Simulation summary

## SiMe3Cl adsorbed on hydroxylated monoclinic ZrO2(-111), with 2.3 terminal OH, 2.3 bridging OH and 2.3 H2O per nm², molecularly adsorbed at 0.75 per nm²
r²SCAN+rVV10 results
remark: at best metastable, as a reacted form is lower in r2SCAN+rVV10
adsorbate charge state from Bader charge analysis (net charge, electron gain negative): 0.03 e
vacuum-level change caused by the adsorbate: -0.60 eV

## layered hexagonal (held flat) GaN with Zn on 16.7% of the cation sites and Ti on 16.7% of the cation sites, clamped to the wurtzite phase's (0001) plane at -2% biaxial strain, one quasi-random Ga32Zn8Ti8N48 cell
DFT-LDA results
remark: not checked against measurements
relative energy with respect to the wurtzite film: 515.4 meV per formula unit

## rutile tin(IV) oxide [P42/mnm, #136], substitutional Mo on the Sn site (MoSn), charge +1, spin 1/2, about D2h symmetry, nucleus: O with 1 Mo at 1.99 Å and 2 Sn at 2.10 to 2.11 Å, 1.99 Å from the atom with the most spin, mean of 4 alike
DD-PBE0 on HSE06 geometries results
Fermi contact hyperfine coupling a_iso of ¹⁷O: 3.12 MHz
¹⁷O anisotropic HFCC A_aniso (A∥ = A_iso + 2A_aniso): -3.48 MHz
¹⁷O nuclear quadrupole coupling e²Qq/h: 3.75 MHz
atomic spin population (Voronoi partitioning): 0.024 electrons

## amorphous In-Ga-Zn oxide (In:Ga:Zn = 3:2:1), 14 non-hydroxyl O atoms (those within 4 Å of the defect) at interstitial H (charge -1; as a hydroxyl; nearest metals Ga at 2.3 Å, Zn at 2.6 Å, In at 2.7 Å, Ga at 2.7 Å and Ga at 3.0 Å)
r2SCAN meta-GGA results
remark: not checked against measurements; a learned potential made the glass; it may ionize in a larger cell; metals trap two of the electrons, and in HSE06 such forms are almost never as stable as charge +1; without the cell's charged background, about 0.2 eV higher per unit of positive charge
mean O 1s ΔBE (initial state, same atoms, defective minus defect-free): 0.00 eV

## clean (110)-oriented GaAs surface, surface Ga atom (bonded to 3 As, and to F of the adsorbate; 0.3 Å below the adsorbate-free surface's top heavy atom) beside the adsorbed product of the step WF6 → WF5* + F*, coverage 0.74 × 10¹⁴ cm⁻²
r²SCAN+rVV10 results
remark: the product may have lower forms
d_min(Ga–As): 2.42 Å
length of the longest gallium–arsenic bond: 2.62 Å
distance from surface Ga to the bonded F atom of the adsorbate: 1.77 Å

## HfO2/SiO2/(001) Si heterostructure, O atom (bonded to 2 Si at 1.61 to 1.65 Å with an angle of 148°; 2.2 Å from the defect's centre; 1.1 Å into the amorphous SiO2 from the Si/SiO2 interface at the channel's upper face) at an O vacancy (charge 0; 0.1 Å into the amorphous SiO2 from the Si/SiO2 interface at the channel's upper face) in a stack
HSE06 hybrid DFT results
remark: one small model of the interface
ground-state IAO charge of O: -0.90 e

## single Al adatom on Al(111) with 25% of the surface-layer atoms replaced by W
r²SCAN+rVV10 results
remark: not checked against measurements; the added element's arrangement is assumed
lowest hopping diffusion barrier: 0.678 eV
E_a for exchange with a surface atom: 0.139 eV

## AlN(0001) with a mixed 3:1 OH:H2O termination covering all outermost Al atoms, etch step *Al + *OH + HCl(g) → *Al-Cl + H2O(g) (HCl turning OH into H2O), simulation box with 1.00 nm² in-plane area
r²SCAN+rVV10 results
remark: other bonds change too; the polar slab has an unscreened field; the saddle covers only a later part of the step; the saddle may be that of another motion; the surface is metastable, as it has a lower form
Δμ_⊥ per cell (initial surface → TS, outward positive): -0.35 e Å

## W_Cu at the θ-CuAl2(001)/TiN(001) CSL interface with Al termination of the θ-CuAl2, one solute atom per 0.72 nm², with TiN strained 0.3% and 0.3% to fit a 1:4 surface-cell match at 0° rotation
r2SCAN meta-GGA results
remark: not checked against measurements; an idealized interface, with no sites tried inside the TiN
min E_seg vs. substitutional solute in bulk CuAl2 (E_seg < 0: segregation favored): -0.90 eV

## VOCl3 + Al(C2H5)3 → VO(C2H5)Cl2 + Al(C2H5)2Cl (gas-phase ligand exchange)
transition-state theory with Eckart tunneling on PBE0-D3(BJ)//ωB97X-D3(BJ) results
remark: not checked against measurements; a lower saddle may exist; one step's saddle wasn't found in DFT; overstated, as the saddle lies below the reactants
log₁₀ of the rate coefficient in cm³ molecule⁻¹ s⁻¹ at 100 °C in the high-pressure limit: -13.1
log₁₀ of the rate coefficient in cm³ molecule⁻¹ s⁻¹ at 200 °C in the high-pressure limit: -13.7
log₁₀ of the rate coefficient in cm³ molecule⁻¹ s⁻¹ at 300 °C in the high-pressure limit: -14.0
log₁₀ of the rate coefficient in cm³ molecule⁻¹ s⁻¹ at 400 °C in the high-pressure limit: -14.3

## tetragonal strontium titanium oxide [I4/mcm, #140], substitutional Cr on the Ti site (CrTi), charge +1, spin 1/2, about C1 symmetry, nucleus: Sr with 12 O at 2.65 to 2.95 Å, 3.31 Å from the atom with the most spin
HSE06 hybrid DFT results
remark: some of the distortion may be the host's own; the isotropic part lacks core polarization
isotropic ⁸⁷Sr hyperfine coupling constant: -0.32 MHz
axial hyperfine constant b(⁸⁷Sr) (with A∥ = a + 2b): -0.13 MHz

## single interstitial Ag atom in a-Ga2O3, Fermi level in the centre of the gap
HSE06 on r²SCAN geometries results
remark: not checked against measurements; a learned potential made the glass
most stable charge state: 1 e

## rhombohedral IGZO [R3m, #160], substitutional Fe on the In site (FeIn), ordered configuration, +1 charge state, 4 unpaired spins, carrier scattering excluded, defect density 1e20 cm⁻³
HSE06 (partly with r²SCAN force constants) + T-matrix and Boltzmann transport results
remark: the same calculation in r2SCAN missed its lab check on dopants that give free carriers; leaves out scattering by the defect's spin or reorientation; the change in the bonds probably reaches beyond the atoms calculated; the real, disordered material conducts heat much less well
⟨τ_ph-def⁻¹⟩ at 0.5 THz (mass difference only): 0.0039 ns⁻¹
⟨τ_ph-def⁻¹⟩ at 1 THz (mass difference only): 0.060 ns⁻¹
⟨τ_ph-def⁻¹⟩ at 1.5 THz (mass difference only): 0.32 ns⁻¹
⟨τ_ph-def⁻¹⟩ at 2 THz (mass difference only): 0.75 ns⁻¹
⟨τ_ph-def⁻¹⟩ at 3 THz (mass difference only): 11 ns⁻¹
⟨τ_ph-def⁻¹⟩ at 4 THz (mass difference only): 13 ns⁻¹

## gaseous Hf(NMe2)3(OSiH3)⁺, doublet, cation of: tris(dimethylamido)(siloxo)hafnium
ωB97X-D3(BJ) results
shortest distance from the central hafnium atom to a ligand nitrogen atom: 2.001 Å
longest center-to-ligand Hf–N distance: 2.229 Å
Hf–O separation: 1.929 Å
minimum bond angle θ(N–Hf–N): 99 °
maximum N-Hf-N angle: 116 °
N-Hf-O bond angle (min.): 104 °

## Zn-O bond cleavage in Zn(OH)(H2O)2-OZn(OH)(H2O)2 (a cluster model for In, Ga, Zn or Sn oxides such as IGZO or ITO) by aqueous HBr, reactants plus 3 explicit H2O, preformed etchant complex conc. 1 M, incoming group attaches to the metal first
ωB97M-V/C-PCM//B3LYP-D4 results
remark: this method missed its lab check; the metal has fewer neighbors than in many solids, so may react far more easily than its film; the metal may hold too few waters; ωB97M-V's barriers on metals are below measured ones; forms with a further bridge, which can be much lower, were left out
Δ‡G at 25 °C (greatest increase from the reactants or any preceding local minimum): 41.6 kJ mol⁻¹
lg(k/s⁻¹) per bond from Eyring theory at 25 °C and c(preassociated etchant) = 1 mol/L: 5.5

## Si0.5Ge0.5(100) with Si–OH and Ge–H on every dimer, alternating sides along the dimer row, O atom (bonded to Ru, and to Si of the surface; one of 2 alike) of intact adsorbed RuO4, coverage 0.82 × 10¹⁴ cm⁻²
HSE06 ΔSCF on r²SCAN+rVV10 geometries results
remark: its lab check passed, but had no case like this; one random arrangement of the alloy; at best metastable, as a reacted form is lower; a bond of the surface opens; less sure, as electrons probably drifted into a level that the hole pulls down
O 1s binding energy (referenced to the vacuum level of the adsorbate-free surface, calibrated to one measured line): 534.99 eV

## C2H6(ads) → C2H5(ads) + H(ads) on Al-terminated Ni2Al3(10-11)
r²SCAN+rVV10//rev-vdW-DF2 results
remark: not checked against measurements
reaction energy E_rxn, non-interacting separate adsorbates: -0.51 eV

## SiO2 on Si(001), O atom (bonded to 2 Si at 1.60 to 1.73 Å with an angle of 137°; 3.7 Å from the defect's centre; 0.2 Å into the amorphous SiO2 from the interface) at a regular Si-Si bond with added H (charge -1; 0.3 Å into the amorphous SiO2 from the interface) in a stack
HSE06 hybrid DFT results
remark: one small model of the interface; the passivant doesn't stay bonded at the defect
ground-state IAO charge of O: -0.95 e

## amorphous InGaZnO_x (In/Ga/Zn molar ratio 2/3/1), O atom (bonded to 3 In; 2.60 Å from the defect) at interstitial H (charge -1; as a hydroxyl; nearest metals Ga at 2.3 Å, Zn at 2.5 Å, Zn at 2.8 Å, Ga at 2.9 Å and In at 2.9 Å)
r2SCAN meta-GGA results
remark: such values missed their lab check; a learned potential made the glass; it may ionize in a larger cell; metals trap two of the electrons, and in HSE06 such forms are almost never as stable as charge +1
¹⁷O C_Q: 3.76 MHz
electric field gradient asymmetry parameter: 0.21

## NH3* → NH2* + H* on Ir(111) precovered with 7.8 CO/nm², slab area 1.03 × 10⁻¹⁴ cm² per cell
rev-vdW-DF2 results
remark: this method missed its lab check on clean surfaces' barriers; the layer rearranges into a higher form than its reference, and a lower one may exist
E_TS − E_IS, with the adsorbed reactant as initial state: 1.39 eV
E_a,rev (from separately adsorbed products): 1.01 eV
E_TS − E(gas-phase reactant): 0.48 eV
ΔE_a,app (covered − clean), with gas-phase reference states: 0.46 eV

## tungsten (110) (clean starting surface, added fluorine coverage 1.2 nm⁻²), recoil ejection of WF from the surface, recoil of 11.43 eV along the outward normal given to the entire WF group with the ligands it shares with neighbours, 10 W–W and 1 F–W surface bonds, W 1.62 Å beneath the top atom, cell area 0.85 nm², 0 K, one trajectory
r²SCAN molecular dynamics results
ΔE_pot at 16.26 fs: 1.11 eV
ΔE_pot at 33.6 fs: 2.46 eV
ΔE_pot at 51.79 fs: 3.78 eV
ΔE_pot at 72.48 fs: 5.51 eV
ΔE_pot at 98.46 fs: 6.99 eV
ΔE_pot at 131.09 fs: 8.84 eV

## wurtzite gallium mononitride [P63mc, #186], complex formed by an interstitial Be atom and substitutional Sc on the Ga site (Be_i–Sc_Ga), charge +2, Cs symmetry, local vibrational mode: the 3rd highest of 7, mostly of atoms other than the defect's Be, in a phonon gap
PBEsol at r²SCAN's lattice results
remark: its lab check passed, but had no case like this
wave number within the harmonic approximation: 492 1/cm

## alpha-quartz germanium oxide [P3121, #152], complex formed by substitutional F on the O site and substitutional Al on the Ge site (FO–AlGe), charge -1, spin 1/2, about C1 symmetry, nucleus: O with 1 Ge at 1.71 Å and 1 Al at 1.74 Å, 3.23 Å from the atom with the most spin
r²SCAN on HSE06 geometries results
remark: this charge is never the stable one
¹⁷O nuclear quadrupole coupling e²Qq/h: -6.61 MHz
atomic spin population (Voronoi partitioning): 0.019 electrons

## tetragonal titanium(IV) oxide [P42/mnm, #136], cleavage on the (001) plane, rutile-type, interlayer spacing 1.48 Å at the cleavage plane, Ti and O in the top layer of each surface
r2SCAN meta-GGA results
rigid decohesion energy at an opening of 0.15 Å: 0.202 J m⁻²
rigid decohesion energy at an opening of 0.3 Å: 0.673 J m⁻²
rigid decohesion energy at an opening of 0.45 Å: 1.255 J m⁻²
rigid decohesion energy at an opening of 0.49 Å: 1.417 J m⁻²
rigid decohesion energy at an opening of 0.6 Å: 1.859 J m⁻²
rigid decohesion energy at an opening of 0.8 Å: 2.609 J m⁻²